Crystal	Space group	System	Method	Remark	Result
Cs2RbAsBr6	Fm-3m, cubic	-	LAK	-	hole effective mass (harmonic mean over directions) 1.139 mₑ
Sr2HfSnO6	I4/m, tetragonal	-	PBEsol	doubtful	hole effective mass (harmonic mean over directions) 2.256 mₑ
cubic ruthenium tetraoxide	-	pressure: 0.5 GPa	r2SCAN+rVV10	-	hole effective mass (harmonic mean over directions) 3.388 mₑ
SbBN2	P-3m1	+4.5% uniaxial strain along [0001]	LDA	-	hole effective mass (harmonic mean over directions) 0.560 mₑ
NaMnO2 (sodium manganese(III) oxide)	P-1, triclinic	pressure: 4.5 GPa	r2SCAN+rVV10	doubtful	hole effective mass (harmonic mean over directions) 3.609 mₑ
BaPbHf2O6	Pmm2, orthorhombic	ε_[001] = +2.4%, uniaxial	PBE	doubtful	hole effective mass (harmonic mean over directions) 1.849 mₑ
Li2TaSbO6	R3, rhombohedral	+2.4% equibiaxial strain in (11-20)	PBEsol	doubtful	hole effective mass (harmonic mean over directions) 2.286 mₑ
Li2In2SiGe3O12	P1, triclinic	-	PBE	-	hole effective mass (harmonic mean over directions) 2.721 mₑ
Mg4As2O9	P-3c1	-	PBE+D4	doubtful	hole effective mass (harmonic mean over directions) 2.696 mₑ
YSc6InN8	C2/m, monoclinic	ε_[001] = +1.6%, uniaxial	PBE	-	hole effective mass (harmonic mean over directions) 0.395 mₑ; E(ε) − E(0) 2.456 meV per atom; uniaxial tensile stress (negative in compression) 4.074 GPa
ScFeCl6	-	2D sheet, +1% in-plane biaxial strain	PW91	doubtful	hole effective mass (harmonic mean over directions) 4.332 mₑ
tetragonal NaNbO3	P4/mbm	+1% biaxial strain in the (100) plane, other dimensions held	PBEsol	doubtful	hole effective mass (harmonic mean over directions) 1.647 mₑ
MgZnAs2O7	C2, monoclinic	C2 chemical order, 33% hetero-pairs	PBE+D4	-	hole effective mass (harmonic mean over directions) 3.454 mₑ
AlB3N4	P3m1	+2% biaxial strain in the (11-20) plane, other dimensions held	PBE	-	hole effective mass (harmonic mean over directions) 0.941 mₑ; E(ε) − E(0) 12.72 meV per atom; mean biaxial stress (tension positive) 14.77 GPa
Ge9Si	R3m, rhombohedral	(0001) biaxial strain, ε_∥ = -1.5%, ε_⊥ = 0	PBEsol	doubtful: the gap is so narrow that the bands may be inverted	hole effective mass (harmonic mean over directions) 0.057 mₑ
MgZnTi2O6	C2/c, monoclinic	-	rSCAN	-	hole effective mass (harmonic mean over directions) 3.501 mₑ
KNaSbNbO6	F-43m, cubic	(110) biaxial strain, ε_∥ = +3%, ε_⊥ = 0	PBEsol	doubtful	hole effective mass (harmonic mean over directions) 1.505 mₑ
Zr2PbSiO8	I-4, tetragonal	-	r²SCAN	doubtful	hole effective mass (harmonic mean over directions) 2.788 mₑ
NaBr (sodium bromide)	Cmcm, orthorhombic	-	GLLB-SC	-	hole effective mass (harmonic mean over directions) 1.516 mₑ
ZrGeSi2O8	C2/m, monoclinic	-	PBEsol	-	hole effective mass (harmonic mean over directions) 1.496 mₑ
GeSi2	P3m1, trigonal	ε_[0001] = +2%, uniaxial	LDA	-	hole effective mass (harmonic mean over directions) 0.180 mₑ; E(ε) − E(0) 4.445 meV per atom; uniaxial tensile stress (negative in compression) 3.502 GPa
Ca2Nb2O7	Cmc21	-	SCAN	doubtful	hole effective mass (harmonic mean over directions) 1.938 mₑ
In3GaAl2N6	P3m1, trigonal	under uniaxial strain of +1.5% in the [1-100] direction, other dimensions fixed	PBEsol	-	hole effective mass (harmonic mean over directions) 0.490 mₑ; E(ε) − E(0) 2.194 meV per atom; uniaxial tensile stress (negative in compression) 3.767 GPa
K3Cd2Cl7	I4/mmm, tetragonal	-	LDA	doubtful	hole effective mass (harmonic mean over directions) 1.797 mₑ
Cd2BeS2Se	P3m1	-	PBE	-	hole effective mass (harmonic mean over directions) 0.364 mₑ; G_H 14.63 GPa; polycrystalline Young's modulus (Hill) 40.33 GPa; C11 64.55 GPa; C12 47.71 GPa
K3Cl2I	P-6m2	at 4 GPa	LDA	-	hole effective mass (harmonic mean over directions) 0.781 mₑ
TiWO5	Pm, monoclinic	+2% equibiaxial strain in (001)	r²SCAN	-	hole effective mass (harmonic mean over directions) 2.073 mₑ; E(ε) − E(0) 13.63 meV per atom; mean biaxial stress (tension positive) 9.325 GPa
Mg2TiSiO6	R3	-	PBE	-	hole effective mass (harmonic mean over directions) 1.665 mₑ
SrGeTi2O6	P4mm	-	PBEsol	-	hole effective mass (harmonic mean over directions) 0.633 mₑ
AgNO3 (lunar caustic)	R-3c, rhombohedral	-	r²SCAN	-	hole effective mass (harmonic mean over directions) 2.350 mₑ
MgCd3S2Se2	Cm, monoclinic	-	PBEsol	-	hole effective mass (harmonic mean over directions) 0.278 mₑ
SnWO5	I4mm, tetragonal	-	r²SCAN	doubtful	hole effective mass (harmonic mean over directions) 1.503 mₑ